HSE gives Ag2Cu (I4/mcm) a formation energy of 0.09 eV per atom. MACE-MPA-0 (machine-learned potential) gives VW3 (Immm) a formation energy of -0.09 eV per atom. vdW-DF-cx gives CdFe2SiP (I4mm) a formation energy of -0.25 eV per atom. GGA-PBEsol gives WCu2 (I4/mmm) a formation energy of 0.24 eV per atom. r²SCAN gives AuAlS2 (P2/c) a formation energy of -0.83 eV per atom. DFT-LDA predicts that Sc4Zn3AgSn4 (Imm2) (remark: doubtful: it includes the strain energy of another functional's geometry) has a formation energy of -0.49 eV per atom. HSE gives Mg2PdIn (P4/mmm) (remark: doubtful: it includes the strain energy of another functional's geometry) a formation energy of -0.47 eV per atom. r²SCAN gives Y2RuFeZn (Imm2) a formation energy of -0.23 eV per atom. r2SCAN+D3(BJ)-ATM predicts that Cs3La3Te2S4 (P1) (remark: doubtful: it includes the strain energy of another functional's geometry) has a formation energy of -2.04 eV per atom. GGA-PBEsol gives Ta2NbN3 (Cm) a formation energy of -1.33 eV per atom. PET-MAD-S 1.6 (machine-learned potential) gives AgCuZn2 (P63/mmc) a formation energy of 0.05 eV per atom. r2SCAN+SOC gives CaZnIn (I4/mmm) a formation energy of -0.35 eV per atom. DFT-LDA gives In3Ga2P3As2 (R3m) (remark: doubtful: it includes the strain energy of another functional's geometry) a formation energy of -0.24 eV per atom. MACE-MPA-0 (machine-learned potential) predicts that K2Pb2O3 (I213) has a formation energy of -1.38 eV per atom. GGA-PBEsol gives Zr6Cr3Ir2Pd (Cmmm) a formation energy of -0.34 eV per atom. GGA-PBEsol predicts that Cs3SO4Br (P-43m) has a formation energy of -1.79 eV per atom.